Simulation summary

## AlScZnSe₃Te [No. 1], in the unit cell of ZnGaAlSe₃Te
WC results
calculated band gap: 1.3 eV

## Al₆ZrSc₂ [No. 191]
HSE results
calculated band gap: 0.0 eV

## MoCdN₂ [No. 186], in the unit cell of ZnMoN₂
GGA-PBEsol results
calculated band gap: 0.0 eV

## ordered InTe₀.₅S₀.₅ [No. 31], under uniaxial strain of -1% in the [001] direction
GGA-PBEsol results
remark: doubtful: it relaxed to a cell whose proportions differ from the given one's by over 8%
calculated band gap: 0.7 eV

## Zn₆YSb [No. 123], in the unit cell of YPd₆Sb
HISS results
calculated band gap: 0.0 eV

## ZnNiLaGe₂ [No. 119]
HSE results
calculated band gap: 0.0 eV

## SeTe2 [P1], -1% biaxial strain in the (001) plane
HSE06+D3 results
calculated band gap: 1.1 eV

## MgS [No. 136], under 4 GPa
DD-r2SCANH results
calculated band gap: 5.8 eV

## TaCsOBrCl₃ [No. 1]
GGA-PBEsol results
calculated band gap: 2.6 eV

## AgHfSc [No. 11]
r²SCAN results
calculated band gap: 0.0 eV

## rock-salt TaC [No. 225], under uniaxial strain of +3% in the [110] direction
r²SCAN results
calculated band gap: 0.0 eV

## Ga₄AlSb₂As₃ [No. 8]
BLYP results
calculated band gap: 0.2 eV